| Formula | Space group | System | Functional | Remark | Result |
|---|---|---|---|---|---|
| Y4O4TeSe | Cmmm | - | MACE-MPA-0 (machine-learned potential) | - | Hill-averaged shear modulus G_H 23.36 GPa; Young's modulus (Voigt–Reuss–Hill average) 63.17 GPa; highest zone-center phonon frequency of the computed cell 556.5 cm^-1; Voigt-Reuss-Hill Poisson ratio ν_VRH 0.352; longitudinal sound velocity v_l (polycrystalline) 4.278 km/s; v_t (polycrystal) 2.044 km/s |
| LiHS | Ama2 | neutral H_i, pure-element reservoirs, 48-atom supercell | MACE-MPA-0+D3(BJ) (machine-learned potential) | doubtful: it relaxed to a cell whose proportions differ from the given one's by over 8% | defect formation energy 1.30 eV |